Calculated properties

crystal  space group  case  theory  remark  result
gas-phase DEA reaction CHF₂CHF + e⁻ → CHF₂CH + F⁻  -  parent molecule: 1,2,2-trifluoroethyl radical  PBE0-D3(BJ)//ωB97X-D3(BJ)  not checked against measurements  thermochemical threshold at 0 K 1.93 eV
CoSi₂(111) (bare, Si-Co-Si termination)  -  surface Si atom (bonded to 3 Co and Si, and to Co of the adsorbate; 0.1 Å above the adsorbate-free surface's top heavy atom) beside reacted Co(CO)3(NO) (split into C2CoNO3 (on Co and Si) and CO (on Co)), coverage 0.91 per nm²  r2SCAN ΔSCF on r2SCAN+rVV10 geometries  its lab check passed, but had no case like this; other products may be lower  silicon 2p3/2 electron binding energy below the Fermi level after calibration against a single experimental peak 99.08 eV; Si 2p3/2 CLS relative to the substrate component -0.31 eV; Si 2p3/2 XPS shift due to initial-state effects, measured from the substrate's own peak -0.10 eV; final-state term of ΔE_B(Si 2p3/2) relative to the substrate peak -0.21 eV
Ge2O≡Si• center near the interface of HfO₂/SiO₂ with Si₀.₇₅Ge₀.₂₅(001) coherently strained to Si  -  0.4 Å into the Si0.75Ge0.25 from interface 4, the lower (001) face of Si0.75Ge0.25 against SiO2, total charge 0, reaction: Si-H + NH3 → Si-NH2 + H2  hybrid DFT (HSE06)  one path at one site in one model; not checked against measurements  transition state (TS) energy with the non-interacting neutral passivated defect and NH₃ gas molecule as the reference 1.44 eV
adsorbed ClF₃ on CH₃-terminated amorphous SiO₂, with 4.1 CH₃ per nm² bonded to surface Si  -  coverage 0.69 per nm², reacted: split into FCl (unbound), CH3F (with CH3 from the surface, unbound) and F (on Si), 2 Cl-F bonds opened  RPBE-D3//r2SCAN+rVV10  not checked against measurements; one small patch, and a learned potential made the glass; other products may be lower  reactive chemisorption energy, gas-phase reference (negative = exothermic) -5.71 eV
gas-phase reaction NbCl5(NCMe) → NbCl5 + MeCN  -  NCMe: acetonitrile  a collision-limit estimate on ωB97M-V//PBE0-D3(BJ)  not checked against measurements  common logarithm of an upper bound on the high-pressure-limit rate constant in s⁻¹ at 200 °C 9.1; common logarithm of an upper bound on the high-pressure-limit rate constant in s⁻¹ at 300 °C 10.5; common logarithm of an upper bound on the high-pressure-limit rate constant in s⁻¹ at 400 °C 11.4
amorphous SiCN:H dielectric whose H atomic fraction is 21% (represented by Si₄₆N₃₂C₂₆H₂₈)  -  one Ar atom, at one cell's bottleneck, in a ring of 6 Si, 3 C and 3 N atoms, centred 1.29 Å from the nearest atom of the undisturbed glass, closest contact Ar to H 1.98 Å  r2SCAN+rVV10  not checked against measurements; the glass is a bond-switching model  overall permeation barrier along the optimal minimum-energy path (MEP) through the glass, referenced to the isolated gas species 4.81 eV; bottleneck energy of the easiest diffusion path through the glass, relative to the most stable site 4.98 eV; ZPE correction to the permeation barrier 0.04 eV
zirconium (Zr)  No. 194  Pd substituting for Zr at the I2 intrinsic stacking fault on (0001)  PBEsol on r2SCAN geometries  not checked against measurements  ΔE_seg (site adjacent to the fault plane, nearest position, negative = segregation favored) 0.046 eV; minimum segregation energy among sites near the fault, negative if attractive -0.144 eV
bare TiN(100)  -  surface N atom (bonded to 5 Ti, and to Si of the adsorbate; level with the adsorbate-free surface's top heavy atom) beside intact adsorbed trisilylamine, coverage 0.86 per nm²  r2SCAN on r2SCAN+rVV10 geometries  at best metastable, as a reacted form is lower  Bader effective charge of nitrogen in the ground state -2.04 e; Bader charge on core-ionised N, counting the hole's positive charge -1.64 e
amorphous form of InGaZnO₄  -  O atom (bonded to 2 In and 1 Ga; 3.37 Å from the defect) at interstitial H (charge -1; as a hydroxyl; nearest metals Ga at 2.7 Å, In at 2.8 Å, In at 2.8 Å, Zn at 2.9 Å and In at 2.9 Å)  LAK on r2SCAN geometries  such values missed their lab check; a learned potential made the glass; it may ionize in a larger cell; metals trap two of the electrons, and in HSE06 such forms are almost never as stable as charge +1  oxygen-17 quadrupolar coupling C_Q 4.24 MHz
TaH(CH3)3Cl adsorbed on Al-terminated Al3Ta(110)  -  -  rev-vdW-DF2  this method missed its lab check  formation energy referenced to solid Ta and gas-phase CH₄, HCl and H₂ -0.01 eV
SiCl4 adsorbed on bare Rh(111)  -  coverage 1.01 per nm², intact  r2SCAN+rVV10  at best metastable, as a reacted form is lower in r2SCAN+rVV10  total Bader charge summed over the adsorbate atoms, net of nuclear charge 0.01 e; adsorbate-induced work function change -0.90 eV
amorphous SiO2 on amorphous InGaZnO4 (model 2)  -  Si atom (bonded to 3 O at 1.62 to 1.64 Å and 1 In at 2.65 Å; 1.3 Å from the defect's centre; 1.2 Å into the amorphous SiO2 from the interface) at an O vacancy (charge 0; 0.4 Å into the amorphous SiO2 from the interface) in a stack  HSE06 ΔSCF  atoms' shifts narrowly missed their lab check; one small model of the interface; includes a wider rearrangement of the stack; the frozen core made Si's shifts 12% too large in test molecules  Si 2p binding energy shift relative to the average inside the defect-free amorphous SiO₂ -1.08 eV
w-aluminium nitride  -  vacant N site (VN), charge +2, spin 1/2, about C3v symmetry, nucleus: Al with 4 N at 1.87 to 1.92 Å, 2.97 Å from the atom with the most spin, mean of 6 alike  hybrid DFT (HSE06)  rough, as it's sensitive to the k-mesh; the isotropic part lacks core polarization  smallest-magnitude principal component of A(²⁷Al) 6.66 MHz; ²⁷Al principal hyperfine constant A_ii (middle in magnitude) 6.79 MHz; largest-magnitude principal component of A(²⁷Al) 8.25 MHz
c-elemental silicon  -  pair made of a substitutional Ge impurity and a Li interstitial (Ge_Si–Liᵢ), charge +1, atom: Si with 3 Si at 2.35 to 2.39 Å, 1 Ge at 2.44 Å and 1 Li at 2.76 Å, 2.4 Å from the defect  r2SCAN ΔSCF  such values missed their lab check; one k-point can split like atoms by about 0.3 eV; the frozen core may make Si's shifts 10 to 20% too large  change in silicon 2p binding energy from its perfect-crystal value 0.44 eV; initial-state contribution to the Si 2p core-level shift relative to the perfect crystal 0.49 eV; ΔE_B(Si 2p) due to final-state effects (vs. the pristine host) -0.05 eV
reaction Ru(C2H5)Cp(CO)2* → RuCp(CO)2* + C2H5* on Ru(10-11)  -  -  harmonic transition-state theory on optB88-vdW//rev-vdW-DF2  the same calculation in rev-vdW-DF2 missed its lab check on barriers; further bonds break past the saddle  log10 of the forward rate constant in s⁻¹ at 200 °C 7.1; log10 of the forward rate constant in s⁻¹ at 300 °C 8.3; log10 of the forward rate constant in s⁻¹ at 400 °C 9.1; log10 of the site-normalized backward rate constant in s⁻¹ at unit coverages, 300 °C -4.4; log10 of the reactive sticking coefficient at 300 °C 0.0
AlMe2Cl adsorbed on Ge(110) with one H on each top Ge atom  -  coverage 0.74 per nm², intact  rev-vdW-DF2//r2SCAN+rVV10  not checked against measurements; counts from the monomer, though the vapour can be largely dimers  ΔE_ads (negative means binding) -0.51 eV